orthorhombic inverse perovskite Sr3SiO, (001) slab, 10.6 Å film by hybrid DFT (HSE06) => mean distance to the nearest neighbour 2.632 Å, distance between the film's outermost nuclei 9.681 Å, shortest distance between two atoms 2.433 Å
Fe3C-type Pt3Si, (001) slab, 11.0 Å film by DFT (r2SCAN) => mean distance to the nearest neighbour 2.352 Å, distance between the film's outermost nuclei 9.986 Å, shortest distance between two atoms 2.278 Å